Computed values

crystal	space group	method	result
NiRu2Ga3	P4/mmm	DFT-r2SCAN	Ga 4p electron count per atom (filled states) 2.1; mean energy of the filled gallium 4p states measured from the Fermi level -4.25 eV
LiCrVO<sub>4</sub>	Imma, No. 74	r²SCAN+U	b-axis hole mass m<sub>h</sub>,b 5.0 m_0; hole mass along the a-axis 8.1 m_0; hole effective mass along c 16 m_0
Ba<sub>2</sub>NpSe<sub>2</sub>S<sub>2</sub>	I4/mmm, No. 139	r²SCAN+rVV10 shifted to the HSE06 gap	ordinary index n<sub>o</sub> at 589 nm (E ⊥ c) 2.70; RI at 589 nm (along c) 2.72
LaScGa<sub>6</sub>	P4/mmm, No. 123	DFT-r2SCAN	average La Bader charge 1.21 e; average Sc Bader charge 1.42 e; average Ga Bader charge -0.44 e
Ca<sub>2</sub>NiIr	R3m, No. 160	r²SCAN+rVV10	average Ca Bader charge 1.08 e; average Ni Bader charge -0.53 e; average Ir Bader charge -1.63 e
Ca<sub>3</sub>Rh<sub>4</sub>Sn<sub>4</sub>	I-43m, No. 217	DFT-r2SCAN	EFG tensor eigenvalue V<sub>zz</sub> for Sn -20.2 ×10²¹ V/m²; tin electric field gradient (EFG) asymmetry parameter 0.00
SrGa2Cl8	P2/c	DFT-HSE06	theoretical direct gap E<sub>g</sub>^dir 5.70 eV; theoretical energy gap including spin-orbit interaction 5.69 eV
Zr<sub>5</sub>Ti	P-62m, No. 189	DFT-r2SCAN	DOS at E<sub>F</sub> 0.61 per eV per atom
Sc<sub>5</sub>Ru<sub>6</sub>Al	Immm, No. 71	DFT-r2SCAN	E<sub>form</sub> -0.57 eV atom⁻¹
Fe<sub>5</sub>NiRh<sub>2</sub>	I4/mmm, No. 139	DFT-r2SCAN	G-modulus 88.9 GPa; E-modulus 232 GPa; lateral contraction ratio ν 0.31; crystal density 9.01 g cm⁻³; hydrostatic bulk modulus 198 GPa; A<sub>U</sub> 0.64
Mg<sub>3</sub>IrCu<sub>2</sub>	P-3m1, No. 164	DFT-r2SCAN	imaginary dielectric function ε<sub>2</sub> (interband only) at 3 eV 7.4; imaginary dielectric function ε<sub>2</sub> (interband only) at 5 eV 3.7
VWO4	P-1	r²SCAN+U	size of the spin moment per vanadium atom with spin-orbit interaction included 1.53 Bohr magnetons; size of the spin moment per tungsten atom with spin-orbit interaction included 0.40 Bohr magnetons
Ta<sub>6</sub>Ni<sub>16</sub>Si<sub>7</sub>	Fm-3m, No. 225	DFT-r2SCAN	G-modulus 131 GPa; E-modulus 335 GPa; lateral contraction ratio ν 0.28; crystal density 10.7 g cm⁻³; hydrostatic bulk modulus 249 GPa; A<sub>U</sub> 0.00
Pd<sub>6</sub>AuBi	Fm-3m, No. 225	DFT-r2SCAN	unscreened plasma frequency 2.83 eV; root mean square (RMS) electron velocity on the Fermi surface 2.90 ×10⁵ m/s; ρλ 20.8 ×10⁻¹⁶ Ω m²
YBO<sub>3</sub>	Cmcm, No. 63	DFT-r2SCAN	average Y Bader charge 2.30 e; average B Bader charge 2.43 e; average O Bader charge -1.58 e
La<sub>4</sub>BiSb<sub>2</sub>Se	P2/m, No. 10	r²SCAN+rVV10	imaginary dielectric function ε<sub>2</sub> (interband only) at 0.5 eV 1.2; imaginary dielectric function ε<sub>2</sub> (interband only) at 0.75 eV 0.57; imaginary dielectric function ε<sub>2</sub> (interband only) at 1 eV 0.56; imaginary dielectric function ε<sub>2</sub> (interband only) at 1.25 eV 2.3; imaginary dielectric function ε<sub>2</sub> (interband only) at 1.5 eV 5.2; imaginary dielectric function ε<sub>2</sub> (interband only) at 2 eV 8.7